First-principles data

## TaNi2(001)/AuSn(10-11) interface
r2SCAN+rVV10 results
work of separation W_sep: 3.47 J/m²
shortest interatomic distance across the interface: 2.64 Å
Φ(film) − Φ(substrate): 0.81 eV

## TmMg(110)/Bi2Se3(0001) interface
r2SCAN+rVV10 results
remark: this method failed a lab check: work of separation
work of separation W_sep: 2.41 J/m²

## Co2FeAl(100)/SrRuO3(010) interface
r2SCAN+rVV10 results
work of separation W_sep: 4.38 J/m²
shortest interatomic distance across the interface: 1.80 Å
Φ(film) − Φ(substrate): -0.69 eV

## P63/mmc Zr3Al3C5(0001) on P3121 IrGe4(10-11)
r2SCAN+rVV10 results
work of separation W_sep: 2.09 J/m²
shortest interatomic distance across the interface: 2.42 Å
Φ(film) − Φ(substrate): -1.87 eV

## P6/mmm ThNi2(10-10) on P42/nmc Zn3P2(100)
r2SCAN+rVV10 results
remark: this method failed a lab check: work of separation
work of separation W_sep: 3.35 J/m²

## P63/mmc InSe(0001) on Fm-3m PbS(111)
r2SCAN+rVV10 results
work of separation W_sep: 0.27 J/m²
shortest interatomic distance across the interface: 3.51 Å
dipole-induced potential shift at the interface: 0.56 eV

## AlAs(110)/MgAl2O4(110) interface
r2SCAN+rVV10 results
work of separation W_sep: 1.59 J/m²
shortest interatomic distance across the interface: 1.81 Å
dipole-induced potential shift at the interface: 1.59 eV

## Ag(111)/PdCoO2(01−12)
r2SCAN+rVV10 results
work of separation W_sep: 1.57 J/m²
work of adhesion (limited to the metal's work of cohesion): 1.57 J/m²
angle of contact: 74 deg
interface distance d_int: 2.01 Å